Simulation summary

r2SCAN + Boltzmann transport with a constant relaxation time run on B2LaRh3 (P6/mmm, no. 191), r2SCAN lattice parameters and atomic positions (remark: this method missed its lab check on Hall coefficients for a constant mean free path; so anisotropic that a polycrystal's value can lie far from the mean) finished: ordinary weak-field Hall coefficient at 295 K (negative if electron-like) (field along a) = 2.29 ×10⁻¹⁰ m³/C, ordinary weak-field Hall coefficient at 295 K (negative if electron-like) (field along c) = 8.79 ×10⁻¹⁰ m³/C, ordinary weak-field Hall coefficient at 295 K (negative if electron-like) (averaged over directions) = 4.45 ×10⁻¹⁰ m³/C